Computed values

| compound | symmetry | system | theory | remark | result |
|---|---|---|---|---|---|
| bulk SiGe (F-43m) in which 1.56% of the germanium sites are occupied by aluminum (impurity density 3.7×10²⁰ cm⁻³) | - | neutral dopants arranged periodically in an ordered alloy, fixed undoped r2SCAN cell, without spin-orbit interaction | r2SCAN | not checked against measurements | depth of the Fermi level below the VBM 0.186 eV; conduction band minimum relative to the Fermi level 0.925 eV |
| dissociative ionization of gaseous SeO2Cl into SeOCl + O⁺ + 2 e⁻ by electron impact | - | - | B2GP-PLYP-D3(BJ)//ωB97X-D3(BJ) | not checked against measurements | thermodynamic threshold energy at 0 K 16.01 eV |
| the first transition state in the aqueous cleavage of the Si-H bond of Si(OSiH3)(SiH3)2-H (a cluster model of silicon's native oxide) by OH⁻ | - | 3 further explicit waters, etchant at 1 mol/L, associative path; at this point: Si-O forms and H transfer | B3LYP-D4/C-PCM | - | Si-H bond distance (bond to the leaving group) 1.479 Å; magnitude of the imaginary frequency ν‡ 362 1/cm; d(Si–O) of the forming bond 2.558 Å; angle between the forming bond and the leaving-group bond 74 degrees |
| gas-phase dissociative electron attachment e⁻ + 4-FC6H4NH2 → C6H4F (SMILES Fc1cc[c]cc1) + NH2⁻ | - | parent molecule: 4-fluoroaniline | ωB97M-V//ωB97X-D3(BJ) | not checked against measurements | thermodynamic threshold energy at 0 K 3.80 eV |
| tetragonal (P42/nmc) HfO2 | - | stress-free | HSE06 | - | calculated band gap E_g 6.3 eV |
| tetragonal InRuSc2 | #123 | - | PBEsol | not checked against measurements | ballistic conductance per unit area across the (001) plane 0.501 ×10¹⁵ S/m²; ballistic conductance per unit area across the (100) plane 0.334 ×10¹⁵ S/m²; ballistic conductance per unit area across the (110) plane 0.379 ×10¹⁵ S/m²; ballistic conductance per unit area across the (101) plane 0.409 ×10¹⁵ S/m²; ballistic conductance per unit area across the (111) plane 0.417 ×10¹⁵ S/m²; direction-averaged specific Sharvin conductance 0.444 ×10¹⁵ S/m² |
| gas-phase reaction GaH2(NiPr2) → GaH2(NHiPr) + propene | - | - | ωB97M-V//PBE0-D3(BJ) | not checked against measurements | enthalpy of reaction at 298 K 63.3 kJ/mol; ΔG_rxn at 298 K and 1 bar 6 kJ/mol; ΔG_rxn at 500 K and 1 bar -33 kJ/mol; ΔG_rxn at 700 K and 1 bar -72 kJ/mol |
| gaseous Re(OH)2 | - | name: dihydroxorhenium | CCSD(T)//ωB97X-D3(BJ) | not checked against measurements; a ground state's spin is unsure | adiabatic ionization energy (AIE) 7.60 eV; EA_vert 0.61 eV |